DFT results

Q: What does HSE06 hybrid DFT give for monoclinic La2TaSbO8 in Cm?
A: The calculated electronic band gap is 5.0 eV.

Task: estimate the r2SCAN+rVV10 result for chalcopyrite cadmium silicon phosphide.
Answer: G-modulus 42 GPa and E 109 GPa